Simulation summary

Formula; System; Functional; Remark; Result
loss of one Cl atom from adsorbed MoCl5 to the Mo(110) surface, leaving MoCl4* and Cl*, at a chlorine precoverage of 5.3 atoms per nm²; supercell area of 1.12 nm²; harmonic transition-state theory on RPBE//rev-vdW-DF2; "the layer rearranges into a higher form than its reference, and a lower one may exist; it may split as it lands; the barrier may be too low, as DFT didn't follow the whole path"; "log10(k1/s⁻¹), forward step, T = 200 °C 8.5; log10(k1/s⁻¹), forward step, T = 300 °C 9.2; log10(k1/s⁻¹), forward step, T = 400 °C 9.6; log10 of the reverse rate constant in s⁻¹ at 300 °C, per site at unit coverages 0.6"
the reaction CH3CH(CH3)OH* → CH3C(CH3)OH* + H* on Ru(0001); -; harmonic transition-state theory on rev-vdW-DF2; this method missed its lab check on barriers; "log10(k1/s⁻¹), forward step, T = 200 °C 5.4; log10(k1/s⁻¹), forward step, T = 300 °C 6.7; log10(k1/s⁻¹), forward step, T = 400 °C 7.6; log10 of the reverse rate constant in s⁻¹ at 300 °C, per site at unit coverages 5.4; log10 of the reactive sticking coefficient at 300 °C -2.2"